Computed values

1. Ta2MoFe6 (R-3m), double counting: fixed, bands: pbesol, kelvin: 600: PBEsol+DMFT at 600 K with a fixed double counting, paramagnetic E$_g$ (DMFT, paramagnetic) 0.0 eV, m*/m$_{band}$ (DMFT) 1.93, DMFT-calculated electronic heat capacity coefficient per f.u. 70.1 mJ/(mol K²), largest screened local moment along one axis from paramagnetic DMFT 0.95 μB, largest DMFT instantaneous on-site magnetic moment (z component) 2.04 μB